Computed values

r2SCAN molecular dynamics predicts that a recoiling Si atom in Si (Fd-3m) (bonded to 4 Si, 144-atom cell at 0 K, kicked along [0.72 1 0.27], 24° from pointing at a bonded neighbour, on a line that passes 1.0 Å from the Si atom 2.1 Å ahead, one trajectory after a recoil of 20.6 eV) has a potential energy over the perfect crystal's (at 37.39 fs) of 10.50 eV, a potential energy over the perfect crystal's (at 54.74 fs) of 14.48 eV and a potential energy over the perfect crystal's (at 85.55 fs) of 17.35 eV.